{"formula": "GaN in the NaCl (B1) structure containing 12.5% magnesium and 4.17% molybdenum on the metal sites", "case": "unstressed, disorder represented by a single Ga40Mg6Mo2N48 quasirandom cell", "xc": "r2SCAN+rVV10", "CN_eff(Ga)": 5.8, "average bond length lav of Ga [angstrom]": 2.103, "CN_eff(Mg)": 5.9, "average bond length lav of Mg [angstrom]": 2.180, "CN_eff(Mo)": 4.7, "average bond length lav of Mo [angstrom]": 1.967}